Calculated properties

According to r2SCAN+rVV10, a hexagonal C(0001)/BaGeO3(001) junction has a shortest nearest-neighbor distance across the interface of 2.99 Å and an interfacial dipole shift of -0.16 eV. At the r2SCAN+rVV10 level, an Ir2P(111)/PbI2(0001) [4H polytype] junction shows a shortest nearest-neighbor distance across the interface of 2.67 Å and an interfacial dipole shift of -0.25 eV. According to r2SCAN+rVV10 with HSE06 band edges, a Pt(111)/shcherbinaite-type V2O5(001) stack has an n-SBH of 0.51 eV. According to r2SCAN+rVV10, a hexagonal CdS(11-20)/Li2AgSb(110) junction has an interfacial work of separation of 0.61 J/m², a shortest nearest-neighbor distance across the interface of 2.27 Å and an interfacial dipole shift of 0.94 eV.